Simulation summary

compound; case; functional; remark; est. post-escape outward K.E. of InF3 (recoil energy 9.751 eV) [eV]; est. post-escape outward K.E. of InF3 (recoil energy 12.62 eV) [eV]; est. post-escape outward K.E. of InF2 (recoil energy 20.05 eV) [eV]
clean amorphous InGaZnO4 after replacing O with 2 F at 7.7 nm⁻²; recoil ejection of In from the surface, outward kick perpendicular to the surface on the In atom (2 In-O plus 4 In-F surface bonds, 1.78 Å below the top atom), 1.16 nm² supercell at 0 K; r2SCAN molecular dynamics; "not checked against measurements; a learned potential made the glass"; 1.03; 3.19; 7.75